diamond cubic Si (space group Fd-3m), Al on Si's site next to interstitial Cr, charge 0, spin 5/2, about C3v symmetry, nucleus: Cr with 9 Si at 2.50 to 2.77 Å and 1 Al at 2.51 Å, part of the defect and with the most spin; DD-PBE0 on HSE06 geometries; net spin on the atom (in its Voronoi cell) 3.686 electrons
orthorhombic Si2N2O (space group Cmc21), H interstitial complexed with a substitutional P impurity at the Si site, charge +1, spin 1/2, about C1 symmetry, nucleus: Si with 1 O at 1.61 Å and 3 N at 1.71 to 1.78 Å, 2.88 Å from the atom with the most spin; PBEsol on HSE06 geometries (remark: this charge is never the stable one); net spin on the atom (in its Voronoi cell) 0.000 electrons
zinc-blende SiGe (space group F-43m), vacancy of Ge, an ordered alloy, charge -3, spin 1/2, about C2v symmetry, nucleus: Ge with 4 Si at 2.41 to 2.46 Å, 4.35 Å from the atom with the most spin, mean of 4 alike; HSE06 (remark: a lower, rearranged state exists; the state is in doubt); net spin on the atom (in its Voronoi cell) 0.012 electrons; net s spin on the atom (in its PAW sphere) 0.002 electrons; net p spin on the atom (in its PAW sphere) 0.007 electrons
rutile SnO2 (space group P42/mnm), substitutional Fe impurity at the Sn site, charge +1, spin 3/2, about D2h symmetry, nucleus: Sn with 6 O at 2.04 to 2.12 Å, 3.17 Å from the atom with the most spin, mean of 2 alike; DD-PBE0 on HSE06 geometries (remark: the ground state is unsure); net spin on the atom (in its Voronoi cell) 0.007 electrons